First-principles data

gas-phase dissociation RhMeF → RhF + CH3 by B2GP-PLYP-D3(BJ)//ωB97X-D3(BJ) (remark: not checked against measurements) → BDE at 0 K 2.19 eV
gas-phase dissociation TiF4(NCMe) → TiF3(NCMe) + F, NCMe: acetonitrile by B2GP-PLYP-D3(BJ)//ωB97X-D3(BJ) (remark: not checked against measurements) → BDE at 0 K 5.38 eV
gas-phase dissociation SnH2(NMe2)2 → SnH(NMe2)2 + H by PBE0-D3(BJ)//ωB97X-D3(BJ) (remark: not checked against measurements) → BDE at 0 K 2.79 eV
gas-phase dissociation WO2H(OiPr) → W(O)H(OiPr) + O by PBE0-D3(BJ)//ωB97X-D3(BJ) (remark: not checked against measurements) → BDE at 0 K 7.27 eV
gas-phase dissociation RuCp → Ru + Cp by CCSD(T)//ωB97X-D3(BJ) (remark: not checked against measurements; some of this molecule's thresholds have a large triples correction; an atom's spin-orbit lowering may be too small) → BDE at 0 K 3.41 eV
the gas-phase dissociation Te(iPr)F → TeF + iPr by r2SCAN-D4//ωB97X-D3(BJ) (remark: not checked against measurements) → BDE at 0 K 1.96 eV
gas-phase atomization of WI to W + I by PBE0-D3(BJ)//ωB97X-D3(BJ) (remark: not checked against measurements; includes a large, rough spin-orbit shift; a ground state's spin is unsure) → BDE at 0 K 2.90 eV
splitting of a free SiHCl<sub>2</sub>Br molecule into neutral SiHClBr and Cl fragments by B2GP-PLYP-D3(BJ)//ωB97X-D3(BJ) (remark: not checked against measurements) → BDE at 0 K 4.60 eV
splitting of a free SiClBr<sub>2</sub>I molecule into neutral SiClBrI and Br fragments by B2GP-PLYP-D3(BJ)//ωB97X-D3(BJ) (remark: not checked against measurements) → BDE at 0 K 3.70 eV
splitting of a free AsH<sub>2</sub>(CF<sub>3</sub>) molecule into neutral AsH(CF<sub>3</sub>) and H fragments by PBE0-D3(BJ)//ωB97X-D3(BJ) (remark: not checked against measurements) → BDE at 0 K 3.04 eV
the gas-phase dissociation SnOF2 → SnF2 + O by CCSD(T)//ωB97X-D3(BJ) (remark: not checked against measurements) → BDE at 0 K 2.01 eV
the gas-phase dissociation Ti(O)H2 → TiH2 + O by CCSD(T)//ωB97X-D3(BJ) (remark: not checked against measurements; some of this molecule's thresholds have a large triples correction) → BDE at 0 K 7.30 eV
reaction B<sub>2</sub>(OH)<sub>4</sub>(g) → 2 B(OH)<sub>2</sub>(g), parent molecule: tetrahydroxydiboron by PBE0-D3(BJ)//ωB97X-D3(BJ) (remark: not checked against measurements) → BDE at 0 K 4.21 eV
splitting of a free PH<sub>2</sub>F molecule into neutral PHF and H fragments by B2GP-PLYP-D3(BJ)//ωB97X-D3(BJ) (remark: not checked against measurements) → BDE at 0 K 3.22 eV
splitting of a free GeHFCl molecule into neutral GeHCl and F fragments by ωB97M-V//ωB97X-D3(BJ) (remark: not checked against measurements) → BDE at 0 K 3.76 eV
the gas-phase dissociation MoCp2(OMe) → MoCp2 + OCH3 by ωB97M-V//ωB97X-D3(BJ) (remark: not checked against measurements) → BDE at 0 K 2.64 eV
splitting of a free NiCl<sub>2</sub>(PH<sub>3</sub>) molecule into neutral NiCl(PH<sub>3</sub>) and Cl fragments by B2GP-PLYP-D3(BJ)//ωB97X-D3(BJ) (remark: not checked against measurements; the double hybrid and the other functionals disagree) → BDE at 0 K 2.23 eV
gas-phase dissociation NMe → N + CH3 by B2GP-PLYP-D3(BJ)//ωB97X-D3(BJ) (remark: not checked against measurements) → BDE at 0 K 3.07 eV
gas-phase dissociation InH2(OMe) → InH(OMe) + H by PBE0-D3(BJ)//ωB97X-D3(BJ) (remark: not checked against measurements) → BDE at 0 K 2.81 eV
gas-phase dissociation MeC≡CMe → CH3CC + CH3, parent molecule: 2-butyne by PBE0-D3(BJ)//ωB97X-D3(BJ) (remark: not checked against measurements) → BDE at 0 K 5.43 eV
gas-phase dissociation BiMe → Bi + CH3 by PBE0-D3(BJ)//ωB97X-D3(BJ) (remark: not checked against measurements) → BDE at 0 K 1.81 eV
the gas-phase dissociation Htfac → CF3C(OH)CHCO + CH3, parent molecule: trifluoroacetylacetone (enol) by PBE0-D3(BJ)//ωB97X-D3(BJ) (remark: not checked against measurements) → BDE at 0 K 3.82 eV
gas-phase dissociation CHF=CF → CHF + CF, parent molecule: 1,2-difluorovinyl radical by ωB97M-V//ωB97X-D3(BJ) (remark: not checked against measurements) → BDE at 0 K 4.35 eV
gas-phase dissociation S2 → S + S, parent molecule: disulfur by r2SCAN-D4//ωB97X-D3(BJ) (remark: not checked against measurements) → BDE at 0 K 4.76 eV
the gas-phase dissociation PF2Br → PFBr + F by CCSD(T)//ωB97X-D3(BJ) (remark: not checked against measurements) → BDE at 0 K 5.25 eV
splitting of a free CFClBrI molecule into neutral CClBrI and F fragments by PBE0-D3(BJ)//ωB97X-D3(BJ) (remark: not checked against measurements) → BDE at 0 K 4.23 eV
gas-phase dissociation P(tBu) → P + tBu by PBE0-D3(BJ)//ωB97X-D3(BJ) (remark: not checked against measurements) → BDE at 0 K 2.39 eV
the gas-phase dissociation MoH6 → MoH5 + H by CCSD(T)//ωB97X-D3(BJ) (remark: not checked against measurements) → BDE at 0 K 2.62 eV
gas-phase dissociation Al(NEt2) → Al + NEt2 by r2SCAN-D4//ωB97X-D3(BJ) (remark: not checked against measurements) → BDE at 0 K 3.48 eV
gas-phase dissociation Ti(iPr)(OMe)3 → Ti(iPr)(OMe)2 + OCH3 by PBE0-D3(BJ)//ωB97X-D3(BJ) (remark: not checked against measurements) → BDE at 0 K 4.28 eV
the gas-phase dissociation SnH(SiH3) → SnH + SiH3 by r2SCAN-D4//ωB97X-D3(BJ) (remark: not checked against measurements) → BDE at 0 K 2.05 eV
unimolecular decomposition of CF<sub>2</sub>=CH to C<sub>2</sub>HF + F in the gas phase, parent molecule: 2,2-difluorovinyl radical by r2SCAN-D4//ωB97X-D3(BJ) (remark: not checked against measurements) → BDE at 0 K 3.07 eV